Calculated properties

ordered Si0.5Ge1.5N2O in P1, triclinic, neutral Ge vacancy (site 1 of 3), supercell of 30 atoms; DFT (PBE) (remark: doubtful: the moment doesn't fit the electron count, so bands are partly filled on this k-mesh); net magnetic moment of the simulation cell (spin only): 2.992 μB; largest atomic spin magnetic moment: 0.593 μB
zinc oxide in P42/mnm, tetragonal, neutral Zn self-interstitial, +3% biaxial (001) strain, 32-atom supercell, O-rich conditions; MACE-MPA-0+D3(BJ) (machine-learned potential) (remark: doubtful); E_form: 5.0 eV